Computed values

formula & space group & method & formation energy [eV/atom] \\
\hline
Ag2 As1 Se3 & Imm2 & r²SCAN & -0.10 \\
As1 Cd2 P3 Sn2 & C2 & r2SCAN+rVV10 & -0.17 \\